First-principles data

At the WC level, NbTi3C4 in R-3m shows a density of states within about 0.4 eV of the Fermi energy of 0.250 states/eV per atom.
According to r²SCAN, Sb_Ge in Pb2GeSn in R3m (dopant: Sb, 14.3%) has a density of states within about 0.4 eV of the Fermi energy of 0.199 states/eV per atom.
According to GGA-PBE, HfZr3TiN5 in R3m has a density of states within about 0.4 eV of the Fermi energy of 0.325 states/eV per atom.
At the r²SCAN level, PtGa in P213 (remark: doubtful) shows a density of states within about 0.4 eV of the Fermi energy of 0.204 states/eV per atom.
According to r²SCAN, V_N⁰ in Hf2Zr2C3N in R-3m (32-site supercell) has a density of states within about 0.4 eV of the Fermi energy of 0.173 states/eV per atom.
At the GGA-PBEsol level, In3GaSbN3 in Pm shows a density of states within about 0.4 eV of the Fermi energy of 0.220 states/eV per atom.
According to RPBE, Pd2Se3S in P21 has a density of states within about 0.4 eV of the Fermi energy of 0.227 states/eV per atom.
At the GGA-PBE level, ZnPb in P4/mmm (remark: doubtful: the k-mesh, or the interpolation on it, may be too coarse) shows a density of states within about 0.4 eV of the Fermi energy of 0.461 states/eV per atom.
At the r²SCAN level, Ti2Ta2Si3Ge in Pm shows a density of states within about 0.4 eV of the Fermi energy of 0.522 states/eV per atom.
According to r²SCAN, Ga_Ge in A15 niobium-germanium (dopant: Ga, 25%) has a density of states within about 0.4 eV of the Fermi energy of 1.084 states/eV per atom.
At the DFT-LDA level, trigonal barium disilicide shows a density of states within about 0.4 eV of the Fermi energy of 0.348 states/eV per atom.
At the r²SCAN level, Ge_Si (next to 2 Ni, 4 Pt and 5 Si) in PtNiSi2 in Pm (dopant: Ge, 8.33%) shows a density of states within about 0.4 eV of the Fermi energy of 0.265 states/eV per atom.
According to GGA-PBE, PtSSe in P-3m1 has a density of states within about 0.4 eV of the Fermi energy of 0.199 states/eV per atom.
At the GGA-PBE level, Hf3Zr2TiC3N3 in P31m shows a density of states within about 0.4 eV of the Fermi energy of 0.330 states/eV per atom.
At the GGA-PBE level, Ni_Rh in IrRhAl4 in I4/mmm (substituted fraction x = 1/4) shows a density of states within about 0.4 eV of the Fermi energy of 0.383 states/eV per atom.
According to r²SCAN+D3(BJ)-ATM, Se_Te⁰ (next to 2 Cd and 4 Mg) in Mg2Cd2SeTe3 in Pmmm (32-site supercell) has a density of states within about 0.4 eV of the Fermi energy of 0.094 states/eV per atom.
According to GGA-PBEsol, Zn_Al (next to 4 Al and 10 Li) in Li5Al4 in P-3m1 (substituted fraction x = 1/16) has a density of states within about 0.4 eV of the Fermi energy of 0.180 states/eV per atom.
At the r²SCAN level, HfZrTi2Nb2N6 in C2 shows a density of states within about 0.4 eV of the Fermi energy of 0.375 states/eV per atom and an energy relative to the composition-weighted average of ZrTiNbN3 and HfTiNbN3 in their Imm2 forms of 0.085 meV atom⁻¹.
According to r²SCAN+rVV10, Cl_Se (next to 3 W) in NbWSe4 in P-6m2 (dopant: Cl, 25%) has a density of states within about 0.4 eV of the Fermi energy of 0.715 states/eV per atom.
According to DFT-LDA, Si5C4Ge in Imm2 has a density of states within about 0.4 eV of the Fermi energy of 0.087 states/eV per atom.
According to GGA-PBE, Zr2NiAs2 in P63/mmc has a density of states within about 0.4 eV of the Fermi energy of 0.247 states/eV per atom.
At the GGA-PBE level, Ni_Pt (next to 8 Fe, 2 Pd and 2 Pt) in Fe4Pt3Pd in Cmmm (dopant: Ni, 8.33%) shows a density of states within about 0.4 eV of the Fermi energy of 0.766 states/eV per atom, a spin polarization near E_F of -47.07 %, a net magnetic moment of the simulation cell (spin only) of 52.71 μB and a maximum local spin moment of 2.940 μB.
According to WC, Pt substituting for Pd (next to 3 Li, 1 Na and 8 Pd) in NaLiPd6 in C2/m (under +2% of biaxial strain in the (001) plane ({101} on the underlying tetragonal axes), 16.7% Pt) has a density of states within about 0.4 eV of the Fermi energy of 0.973 states/eV per atom.
According to r²SCAN, a neutral Ni vacancy in NiAs-type NiTe in P63/mmc (32-atom cell) has a density of states within about 0.4 eV of the Fermi energy of 0.580 states/eV per atom.
At the AM05 level, a neutral Si vacancy (next to 1 C) in CSi3 in P3m1 (36-atom cell) shows a density of states within about 0.4 eV of the Fermi energy of 0.140 states/eV per atom.
According to r²SCAN, TiTaW2Mo4 in R-3m has a density of states within about 0.4 eV of the Fermi energy of 0.582 states/eV per atom.
According to GGA-PBEsol, Co_Mn in MnB2 (manganese diboride) in P6/mmm (substituted fraction x = 1/8) has a density of states within about 0.4 eV of the Fermi energy of 0.360 states/eV per atom, a spin polarization near E_F of 20.90 %, a net magnetic moment of the simulation cell (spin only) of 1.998 μB and a maximum local spin moment of 2.142 μB.
At the GGA-PBE level, P substituting for B in hexagonal ReB2 in P63/mmc (1 in 16) shows a density of states within about 0.4 eV of the Fermi energy of 0.175 states/eV per atom.
At the GGA-PBEsol level, Te_Cl in TiOHCl in Pmm2 (dopant: Te, 12.5%) shows a density of states within about 0.4 eV of the Fermi energy of 0.472 states/eV per atom, a spin polarization near E_F of 12.90 %, a net magnetic moment of the simulation cell (spin only) of 7.315 μB and a maximum local spin moment of 0.945 μB.
According to DFT-LDA, Ti3Mo3Al11Ga in Cm (middle dopant–dopant configuration) (remark: doubtful: the cells may differ in a second way, such as a distortion that only some of them made, so their differences needn't come from the stated change) has a density of states within about 0.4 eV of the Fermi energy of 0.605 states/eV per atom.
At the GGA-PBE level, Cd substituting for Li in Li2AgP in P63/mmc (25% Cd) shows a density of states within about 0.4 eV of the Fermi energy of 0.211 states/eV per atom.
At the TPSS level, Ta substituting for Nb in TiNbGe4 in F222 (25% Ta) shows a density of states within about 0.4 eV of the Fermi energy of 0.364 states/eV per atom.